Computed values

Formula	Space group	Theory	Bulk modulus [GPa]
Ta2ReCoAl2	C2/m	r2SCAN meta-GGA	217